Calculated properties

K2Na2ThS4 (space group C2/m) by GGA-PBEsol => static dielectric constant 8.2